Calculated properties

wurtzite GaN (P6_3mc), V_N center, charge +2, spin 1/2, about C3v symmetry, nucleus: Ga with 4 N at 1.94 to 1.95 Å, 3.25 Å from the atom with the most spin
functional: HSE06 hybrid DFT
remark: this charge is never the stable one; rough, as it's sensitive to the k-mesh; the isotropic part lacks core polarization
⁶⁹Ga A-tensor eigenvalue of least magnitude: 23.5 MHz
⁶⁹Ga principal hyperfine coupling constant (second largest in magnitude): 23.5 MHz
⁶⁹Ga A-tensor eigenvalue of largest magnitude: 25.9 MHz